Mo₂SSe₃ (Pmn2₁), -0.8% biaxial strain in the (001) plane by GFN1-xTB (tight binding) (remark: doubtful: it relaxed to a cell whose proportions differ from the given one's by over 8%) -> calculated E_g^dir 1.246 eV
Sr₂HfSnO₆ (strontium hafnium tin oxide) (P4/m), +1% biaxial strain in the (001) plane by DFT (LDA) -> strain energy per atom 2.549 meV per atom, mean in-plane stress σ_∥ (positive = tensile) 3.101 GPa